Crystal; System; Method; Remark; Initial-state O 1s binding-energy shift (relative to its element's mean in the defect-free film) [eV]; Initial-state O 1s binding-energy shift (relative to the same atom without the defect) [eV]
a-InGaZnO4; "O atom (bonded to 1 In, 1 Ga and 2 Zn; 3.63 Å from the defect) at an O vacancy (charge 0; the missing O was bonded to 1 In, 1 Ga and 1 Zn; nearest metals Ga at 1.7 Å, Zn at 1.8 Å, In at 2.4 Å, Zn at 3.2 Å and In at 3.4 Å)"; r2SCAN meta-GGA; "not checked against measurements; a learned potential made the glass; with the core hole its sign may differ"; 0.19; 0.10